Simulation summary

LiAlAs2O7 (C2, #5), neutral oxygen monovacancy (VO) (next to 1 Al, 1 As and 1 Li), 33-atom cell, from the pure elements / PBE / formation enthalpy: 2.10 eV
TaTiCN (P4/mmm, #123), neutral carbon antisite on the nitrogen site (CN), 32-atom cell, from the pure elements / PBE / formation enthalpy: 0.79 eV
theta-TaN (P-6m2), neutral O interstitial, 36-atom cell, N-rich / r2SCAN (remark: doubtful: it includes the strain energy of another functional's geometry) / formation enthalpy: -0.11 eV
chromium(VI) oxide (Ama2, #40), neutral oxygen monovacancy (VO) (site 3 of 3), 32-atom cell, O-rich / LDA (remark: doubtful: it includes the strain energy of another functional's geometry) / formation enthalpy: 2.21 eV
CuIn5Se8 (F-43m, #216), neutral copper antisite on the indium site (CuIn) (4-fold site), 28-atom cell, from the pure elements / PBEsol / formation enthalpy: 1.66 eV
CaCdSi2O6 (C2/c, #15), neutral cadmium monovacancy (VCd), 40-atom cell, from the pure elements / SevenNet-0+D3(BJ) (machine-learned potential) / formation enthalpy: 4.92 eV
WVS4 (P-6m2, #187), neutral native vanadium interstitial, 24-atom cell, from the pure elements / SevenNet-l3i5 (machine-learned potential) (remark: doubtful: it includes the strain energy of another functional's geometry) / formation enthalpy: -0.78 eV
ordered AlP0.75As0.25 (Pm, #6), neutral phosphorus monovacancy (VP) (site 1 of 3), 32-atom cell, from the pure elements / LDA (remark: doubtful: it includes the strain energy of another functional's geometry) / formation enthalpy: 4.53 eV
Ti3PtSi4 (Pm, #6), neutral native titanium interstitial (Ti_i), 32-atom cell, from the pure elements / r2SCAN (remark: doubtful: it includes the strain energy of another functional's geometry) / formation enthalpy: 1.39 eV
TiNb2Mo4 (Cm, #8), neutral titanium monovacancy (VTi), 28-atom cell, from the pure elements / PBEsol / formation enthalpy: 3.07 eV
hexagonal perovskite rubidium nickel chloride, neutral chlorine monovacancy (VCl), 30-atom cell, from the pure elements / PBE / formation enthalpy: 1.76 eV
YbTlSSe (R3m, #160), neutral thallium monovacancy (VTl), 28-atom cell, from the pure elements / PBEsol (remark: doubtful) / formation enthalpy: 1.41 eV